Computed values

* LiVFe2Si2 in P-3m1: r²SCAN largest atomic moment 1.78 μB, magnetisation 0.00 T, size of the spin polarisation at Fermi level 0.00 %, lead of parallel spins over the best other order -69.2 meV per magnetic atom
* MnFe$_3$Co$_4$ in Im$\bar{3}$m: r²SCAN largest atomic moment 3.30 μB, magnetisation 2.39 T, size of the spin polarisation at Fermi level 64 %, lead of parallel spins over the best other order 198 meV per magnetic atom
* ThPa$_2$Te$_2$ in I4/mmm: r²SCAN+rVV10 (remark: the magnetic order is undecided) largest atomic moment 0.29 μB, magnetisation 0.00 T, size of the spin polarisation at Fermi level 0.00 %, lead of parallel spins over the best other order 0.0 meV per magnetic atom
* CrNbO$_4$ in P$\bar{1}$: HSEsol largest atomic moment 2.42 μB, magnetisation 0.00 T, lead of parallel spins over the best other order -3 meV per magnetic atom